Simulation summary

- lutetium(III) oxide in Cmcm, (010)-plane biaxial strain: -1%: hybrid DFT (HSE06) computed band gap 4.05 eV [measured: unstrained Lu2O3 (cubic, Ia-3): band gap = 5.8 eV]
- Te in Pm-3m, at 3 GPa: GW (G0W0@PBEsol) computed band gap 0.00 eV [measured: Te (P3121) at ambient pressure: band gap = 0.33 eV]
- BiAs2GaSe2Te4 in Pm: B3LYP (remark: doubtful) computed band gap 0.64 eV
- SnSi5N8 in Pm, +4.5% shear deformation between [010] and [001]: DFT-PBEsol computed band gap 2.94 eV
- CsInMo2O8 in P-3m1: RS-DDH computed band gap 7.44 eV
- CSe2 in Pbcn: evGW@r2SCAN computed band gap 5.28 eV
- HfZr2VTe8 in P2/m: rVV10 computed band gap 0.00 eV
- PbMgF4 in Cmcm, on the lattice of BaMgF4: B1WC computed band gap 6.50 eV
- ZrTiSe2Te2 in P3m1, 1.5 GPa: optB88-vdW computed band gap 0.00 eV
- Ta4RhFe3 in P4/mmm, +1.5% shear deformation between [100] and [001]: DFT (r2SCAN) computed band gap 0.00 eV
- PdAgCu3 in C2/c: HSE12 computed band gap 0.00 eV
- SrAu4Sn in F-43m: DFT-PBEsol computed band gap 0.00 eV
- Fe3Pd2Pt4Ni3 in P2/m: EV93 computed band gap 0.00 eV
- Ba2YZrO6 in C2/m, (010)-plane biaxial strain: +0.75%: DFT-PBEsol computed band gap 0.00 eV
- lanthanum vanadite in Imma: HSE12 (remark: doubtful) computed band gap 3.10 eV [measured: LaVO3 (Pnma): optical gap = 1.0 eV (indirect absorption edge, approximate)]
- Fe5PtCoNi3 in P4mm, -0.8% biaxial strain in the (001) plane: DFT-PBEsol computed band gap 0.00 eV
- lead tetroxide in P42/mbc, ε_[110] = -3.6%, uniaxial: GW (G0W0@r2SCAN) computed band gap 2.14 eV [measured: unstrained Pb3O4 (red lead, P42/mbc): band gap = 2.25 eV]
- Ni4Au2CuAgPb8 in C2/m, 3 GPa: HISS computed band gap 0.00 eV
- C6H16Al2Cl4N2 in P-1, ε_[010] = +0.5%, uniaxial: HISS computed band gap 7.72 eV
- Ta2GaC MAX phase in P63/mmc, (0001)-plane biaxial strain: -1%: DFT (LDA) computed band gap 0.00 eV
- molybdenum mononitride in Pnma, ε_[001] = -1.6%, uniaxial: AM05 computed band gap 0.00 eV [measured: unstrained MoN (hexagonal, ordered, P63mc): band gap = 0 eV (a metal, no gap)]
- Cu4Cd2HfSnS8 in Amm2, ε_[100] = +1.6%, uniaxial: vdW-DF-C09 computed band gap 0.55 eV
- InGa2Al3Sb6 in R3: PBEsol+D3 computed band gap 0.24 eV
- Cu3NbS3Se in R3m: hybrid DFT (HSE06) computed band gap 2.56 eV